First-principles data

| compound | symmetry | system | theory | remark | result |
|---|---|---|---|---|---|
| (11-20) Be3CdS3Se surface | R3m | 5.4 Å slab | DFT-PBEsol | - | CBM depth below vacuum 4.15 eV |
| (11-20) WC-type niobium nitride surface | - | 5.9 Å slab | DFT (r2SCAN) | - | average distance from each atom to its closest neighbor 2.115 Å; film thickness t from the outermost nuclear positions 4.230 Å; smallest interatomic separation 2.053 Å |
| HgZnCl4 | - | sheet | DFT-PBE | doubtful | lattice parameter b 6.563 Å; average distance from each atom to its closest neighbor 2.514 Å |
| Tl3AsSeS2 | Cm | - | DFT-PBEsol | - | hole conductivity effective mass (directional harmonic mean) 0.603 mₑ |
| (110) HfNF surface | F-43m | 5.4 Å slab | AM05 | - | CBM depth below vacuum 2.00 eV |
| (100) In3As2Sb surface | I-4m2 | 8.8 Å slab | DFT (r2SCAN) | - | average distance from each atom to its closest neighbor 2.666 Å; film thickness t from the outermost nuclear positions 7.306 Å; smallest interatomic separation 2.611 Å |
| Ba2SrPbHf4O12 | I4/mmm | - | vdW-DF-C09 | doubtful: it includes the strain energy of another functional's geometry | heat of formation -3.50 eV per atom |
| (100) ordered Sc0.8In0.2N surface | C2/m | 13.8 Å slab | HSEsol | - | IP 3.68 eV |